r2SCAN+U gives Ca2CoMoO6 in P21/c, no. 14 a density of 4.76 g/cm³ and an energy above competing phases of 4 meV/atom. DFT-r2SCAN predicts that Ti2CuSi2 in P4/mbm, no. 127 has a density of 5.05 g/cm³, an energy above competing phases of 80 meV/atom, a cohesive energy of 5.10 eV/atom and a states at Fermi level of 0.50 per eV per atom. r2SCAN+U gives Nb8Mo7AsO32 in Fmm2, no. 42 a density of 5.72 g/cm³ and an energy above competing phases of 28 meV/atom. DFT-r2SCAN gives Ca3Pd4As4 in Immm a density of 6.34 g/cm³, an energy above competing phases of 20 meV/atom, a cohesive energy of 4.05 eV/atom and a states at Fermi level of 0.44 per eV per atom. DFT-r2SCAN predicts that Ag2CdSiS4 in Pmn21 has a density of 4.52 g/cm³, an energy above competing phases of -13 meV/atom and a cohesive energy of 3.49 eV/atom. PBE0 predicts that Mg15ZrSi16O48 in Cmm2, no. 35 has a density of 4.22 g/cm³ and an energy above competing phases of 300 meV/atom. DFT-r2SCAN gives Ti6AlC4 in Cmcm, no. 63 a density of 4.53 g/cm³, an energy above competing phases of 54 meV/atom, a cohesive energy of 6.49 eV/atom and a states at Fermi level of 0.41 per eV per atom. r2SCAN+rVV10 gives Ca2Pt2Zn in Immm, no. 71 a density of 8.64 g/cm³, an energy above competing phases of -31 meV/atom, a cohesive energy of 4.59 eV/atom and a states at Fermi level of 0.40 per eV per atom.